Computed values

At the r²SCAN+rVV10 level, CrHfO5 (Pnma) shows a crystal density of 5.25 g cm⁻³, an energy relative to competing phases of 70 meV per atom and a cohesive energy of 6.08 eV/atom.
At the r2SCAN meta-GGA level, ScRuGa2 (Fm-3m) shows a formation energy from the elements of -0.56 eV/atom.